DFT (r2SCAN) predicts that monoclinic Ca2FeSn2 [C2/m, no. 12] has a 11 component of the elastic stiffness tensor in Voigt notation of 85.9 GPa, a 12 component of the elastic stiffness tensor in Voigt notation of 26.4 GPa, a 13 component of the elastic stiffness tensor in Voigt notation of 29.5 GPa, a 22 component of the elastic stiffness tensor in Voigt notation of 106 GPa, a 23 component of the elastic stiffness tensor in Voigt notation of 27.4 GPa and a 33 component of the elastic stiffness tensor in Voigt notation of 98.1 GPa. hybrid DFT (HSE06) gives tetragonal Sn5As4S [I4/mmm, no. 139] a computed band-gap energy of 0.00 eV. DFT (r2SCAN) gives RhIrP [F-43m] a closest Ir–P contact distance of 2.39 Å and a closest Rh–P contact distance of 2.39 Å. DFT (r2SCAN) gives tetragonal Ni5SiSb [P4/mmm, no. 123] a wavelength of the reflectance dip of 400 nm and a dip reflectance of 38 %.